At the Meep, on r2SCAN with the gap of HSE06 level, BaLaGaO₄ [P2₁2₁2₁] (gap: HSE06, wavelength: 208, period: 108, width: 32, height: 162) shows a wire-grid extinction ratio at 208 nm of 2.3 dB and a wire-grid transmittance at 208 nm of 82 %.